1. C3 Ge3 Hf2 Si4 (P3m1): PET-OMAD-S (machine-learned potential) VRH shear modulus G 30.54 GPa, Hill Young's modulus E_H 83.77 GPa, C11 150.0 GPa, C12 76.07 GPa, C13 97.00 GPa, C33 138.2 GPa
2. C2 Sc1 Ta1 (Fd-3m): PET-OMAD-S (machine-learned potential) VRH shear modulus G 166.9 GPa, Hill Young's modulus E_H 401.3 GPa, highest Gamma-point phonon wavenumber of the calculated cell 708.9 cm-1, energy per atom referenced to the R-3m atomic arrangement 1.831 meV per atom